{"formula": "cubic GdScReH6", "sg": "F-43m", "case": "element: H", "xc": "PET-OMat, harmonic, on a structure that the potential relaxed and DFT didn't", "one-dimensional root-mean-square displacement of hydrogen at 298 K (MLIP) [Å]": 0.220}